Calculated properties

1. amorphous phase of In-Ga-Zn-O with 5:1:6 cation stoichiometry, Zn atom (neighbours O at 1.92, 2.02 and 2.04 Å; H at 1.63 Å; nearest metal Zn at 2.91 Å; 1.63 Å from the defect) at interstitial H (charge -1; as H on metal; nearest metals Zn at 1.6 Å, Zn at 1.9 Å, In at 2.0 Å, Zn at 2.2 Å and In at 3.4 Å): LAK on r²SCAN geometries (remark: such values missed their lab check; a learned potential made the glass; usually not the lowest form at this charge; the sign means little, as η is near 1) ⁶⁷Zn quadrupole coupling constant (C_Q) 26.4 MHz, asymmetry parameter η of the electric field gradient tensor 0.95
2. amorphous phase of In-Ga-Zn-O with 1:1:4 cation stoichiometry, Zn atom (bonded to 3 O; to 4 O without the defect; 1.79 Å from the defect) at an O vacancy holding one H (charge -1; as H on metal; the missing O was bonded to 1 In and 2 Zn; nearest metals Zn at 1.6 Å, Zn at 1.8 Å, In at 1.8 Å, In at 2.8 Å and Zn at 2.8 Å): DFT-r2SCAN (remark: such values missed their lab check; a learned potential made the glass; metals trap two of the electrons, and in HSE06 such forms are almost never as stable as charge +1) ⁶⁷Zn quadrupole coupling constant (C_Q) 15.3 MHz, asymmetry parameter η of the electric field gradient tensor 0.32